{"formula": "IrIn6Ge2", "sg": "P-62m", "xc": "r2SCAN", "small-sphere absorption in water over the 400–700 nm range [μm²/μm³]": 9.3, "small-sphere absorption in water over the 700–1350 nm range [μm²/μm³]": 2.7}
{"formula": "Cs3Co(NO2)6", "sg": "Fm-3", "xc": "r2SCAN+U shifted to the HSE06 gap", "absorption threshold for vertical transitions at α = 10 μm⁻¹ [eV]": 4.60, "α_direct at λ = 589 nm [per μm]": 0.00, "ideal PCE at 0.5 μm absorber thickness (direct transitions only) [%]": 0.0}
{"formula": "BeNa2GeAs2", "sg": "P3m1", "xc": "r2SCAN shifted to the HSE06 gap", "n(E ⊥ c) at 589 nm": 4.13, "c-axis refractive index at 589 nm": 3.32}
{"formula": "SiBiP", "sg": "P3m1", "xc": "r2SCAN+rVV10", "average QTAIM atomic volume of Si [Å^3]": 12.5, "average QTAIM atomic volume of Bi [Å^3]": 33.5, "average QTAIM atomic volume of P [Å^3]": 28.3}
{"formula": "WRb2F7", "sg": "Pmn2_1", "xc": "HSE06", "largest absolute integrated magnetization in any W atomic sphere [μB]": 0.47}
{"formula": "InZn2TiHf", "sg": "Amm2", "xc": "r2SCAN", "average interband ε₂ between 800 and 2500 nm": 31}
{"formula": "Rh6CaSiP3", "sg": "P-6m2", "xc": "r2SCAN", "Ca-site V_zz [×10²¹ V/m²]": -1.07, "η of the EFG at Ca": 0.00, "abs(C_Q) for Ca [MHz]": 1.05, "highest pure quadrupole resonance frequency of calcium [MHz]": 0.226, "Si-site V_zz [×10²¹ V/m²]": -0.22, "η of the EFG at Si": 0.00}
{"formula": "ZnIr3La2P4", "sg": "P-4m2", "xc": "r2SCAN", "unscreened intraband plasma energy [eV]": 4.17, "lowest principal unscreened plasma frequency [eV]": 2.86, "position of the lowest plasmon resonance [eV]": 16.79, "absorptance averaged over the solar spectrum in the opaque limit [%]": 50, "luminous transmittance of a 10 nm thick film [%]": 36, "hyperbolic bandwidth [eV]": 0.00}